With MACE-MPA-0 (machine-learned potential), we obtain for ZrNi6Al (space group P4/mmm) a formation energy per atom of -0.44 eV per atom.
Calculations on Ba2LaO3F (space group P4/nmm) with r2SCAN+D3(BJ)-ATM (remark: doubtful: it includes the strain energy of another functional's geometry) yield a formation energy per atom of -3.34 eV per atom.
With optB88-vdW, we obtain for intermetallic IrRhIn₂ (space group No. 123) a density of electronic states g(E) within roughly 0.4 eV on either side of the Fermi level of 0.495 states/eV per atom and an excess enthalpy over a mechanical mixture of Pm3̄m RhIn and Pm3̄m IrIn of -9.878 meV/atom.
Calculations on intermetallic MoPtAl₂ (space group No. 123) with PBEsol+DMFT yield a theoretical bandgap of 0.00 eV.